Calculated properties

cubic GaCu3Ac4O12 [No. 229]
functional: r2SCAN meta-GGA
average QTAIM charge of Cu: 1.41 e
average QTAIM charge of Ga: 1.99 e
average QTAIM charge of Ac: 2.29 e
average QTAIM charge of O: -1.28 e

InWO2 [C2/m]
functional: r²SCAN+U
mean Bader basin volume V_Bader of In: 22.3 Å³
mean Bader basin volume V_Bader of W: 13.0 Å³
mean Bader basin volume V_Bader of O: 11.9 Å³

monoclinic Tl3NaSb2Te6 [No. 12]
functional: r²SCAN+rVV10
formation energy from the elements: -0.3 eV atom⁻¹

cubic Cu3Li4RbF12 [No. 204]
functional: r2SCAN meta-GGA
electronic DOS at the Fermi energy: 0.76 per eV per atom